DFT results

[r2SCAN+rVV10] α-cristobalite SiO2(101) with 4.9 single silanols per nm², band of the symmetric N-C stretch of CH3 bonded to N (3 modes per cell) at the reacting site after the step Hf-O-H* + Hf(NMe2)4 → Hf-O-Hf(NMe2)3* + HNMe2 (earlier: HfCl4 binds at O-H and loses Cl as HCl, then H2O replaces the grafted group's Cl with OH, releasing HCl (three times)), 1.6 nm² cell (remark: such values missed their lab check in r2SCAN+rVV10; the product may have lower forms): lowest harmonic frequency in the band = 937 1/cm, harmonic vibrational frequency of the band's highest mode = 982 1/cm